First-principles data

| formula | functional | result |
|---|---|---|
| Ni3Se2(10-11) (R32) deposited on Ba3In2O6(001) (I4/mmm), lattice match 2 | r2SCAN+rVV10 | shortest film–substrate distance 1.93 angstrom; interface dipole (ID) 1.55 eV |
| Ni3P(100) (I-4) deposited on Li3TaO4(001) (C2/c) | r2SCAN+rVV10 | shortest film–substrate distance 1.89 angstrom; interface dipole (ID) 0.977 eV |
| MoO2(101) (P4_2/mnm) deposited on MgAl2O4(111) (Fd-3m) | r2SCAN+rVV10 | shortest film–substrate distance 1.73 angstrom; interface dipole (ID) 1.88 eV |
| TiRu(100) (Pm-3m) deposited on RuSe2(100) (Pa-3) | r2SCAN+rVV10 | shortest film–substrate distance 2.47 angstrom; interface dipole (ID) -0.337 eV |
| HfB2(10-11) (P6/mmm) deposited on BaHI(001) (P4/nmm) | r2SCAN+rVV10 | shortest film–substrate distance 3.11 angstrom; interface dipole (ID) 0.353 eV |
| Cmcm SrSn(010) on C2/c ZrMo2O8(001) | r2SCAN+rVV10 | shortest film–substrate distance 2.26 angstrom; interface dipole (ID) -3.06 eV |
| Bi(0001) (R-3m) deposited on BaMgF4(010) (Cmc2_1) | r2SCAN+rVV10 | shortest film–substrate distance 3.39 angstrom; interface dipole (ID) 0.0736 eV |
| Ag(111) (Fm-3m) deposited on ScAlN2(100) (Pmc2_1) [wurtzite (11-20)] | r2SCAN+rVV10 | shortest film–substrate distance 2.45 angstrom; interface dipole (ID) 1.93 eV |
| Pd(111) (Fm-3m) deposited on Zr2N2S(0001) (P6_3/mmc) | r2SCAN+rVV10 | shortest film–substrate distance 2.07 angstrom; interface dipole (ID) 0.854 eV |
| Pb(110) (Fm-3m) deposited on AgCd2GaS4(100) (Pmn2_1) | r2SCAN+rVV10 | shortest film–substrate distance 2.74 angstrom; interface dipole (ID) -1.17 eV |
| SrAu2O4(110) (I4_1/a) deposited on SiO2(101) (P4_12_12) | r2SCAN+rVV10 | shortest film–substrate distance 1.59 angstrom; interface dipole (ID) -0.857 eV |
| NiSi2(111) (Fm-3m) deposited on NiSb(0001) (P6_3/mmc) | r2SCAN+rVV10 | shortest film–substrate distance 2.36 angstrom; contact potential difference (CPD) 0.277 eV |
| Zr2InN(0001) (P6_3/mmc) deposited on AgInS2(101) (I-42d) | r2SCAN+rVV10 | shortest film–substrate distance 2.52 angstrom; interface dipole (ID) -0.493 eV |
| PtGe(011) (Pnma) deposited on NiAs(10-11) (P6_3/mmc) | r2SCAN+rVV10 | shortest film–substrate distance 2.27 angstrom; contact potential difference (CPD) 0.174 eV |
| MoP(0001) (P-6m2) deposited on MoS2(0001) (P6_3/mmc) | r2SCAN+rVV10 | shortest film–substrate distance 2.42 angstrom; interface dipole (ID) -0.610 eV |
| TiSi2(001) (Fddd) deposited on CdS(0001)A (P6_3mc) | r2SCAN+rVV10 | shortest film–substrate distance 2.20 angstrom; interface dipole (ID) -1.13 eV |